Pd4Cu3Al2 (I4/mmm), (112) surface by DFT (r2SCAN) → surface energy 1.58 J/m²
(123) tetragonal Ag2MgGeO4 surface (I-4) by DFT (r2SCAN) (remark: may be polar) → surface energy 1.05 J/m²
(111) tetragonal PdIn3Sn4 surface (I4/mmm) by r2SCAN+rVV10 (remark: perhaps lowered by a distortion) → surface energy 0.27 J/m²
(110) kesterite Ag2ZnGeS4 surface by r2SCAN+rVV10 → surface energy 0.71 J/m²
NaMnCl4 (C2/c), (71-5) surface by r2SCAN+rVV10 (remark: perhaps lowered by a distortion) → surface energy 0.21 J/m²
(10-10) trigonal CsBiMnCl6 surface (P312) by r2SCAN+U+rVV10 → surface energy 0.27 J/m²
(211) cubic UMn surface (Fd-3m) by DFT-PBEsol → surface energy 2.33 J/m²
(001) monoclinic Ga2Se5 surface (C2/m) by DFT (r2SCAN) → surface energy 0.05 J/m²
Zr3AlO (Cmcm), (130) surface by DFT (r2SCAN) → surface energy 1.63 J/m²
(11-21) HP-Bi2O3 surface by DFT (r2SCAN) → surface energy 0.47 J/m²
(110) cubic Er3Pd8Sb4 surface (Fm-3m) by DFT (r2SCAN) → surface energy 1.13 J/m²
Sc3ZrN3 (I-43m), (100) surface by DFT (r2SCAN) → surface energy 1.41 J/m²
(331) pyrochlore Sc2Ge2O7 surface by DFT (r2SCAN) (remark: may be polar) → surface energy 1.60 J/m²
(312) tetragonal MgZn4Se5 surface (I-4) by DFT (r2SCAN) → surface energy 0.45 J/m²
(100) tetragonal YCu2Si2 surface (P4/nmm) by DFT (r2SCAN) → surface energy 1.47 J/m²
Fe4CoAl2 (R-3m), (10-14) surface by DFT (r2SCAN) → surface energy 2.36 J/m²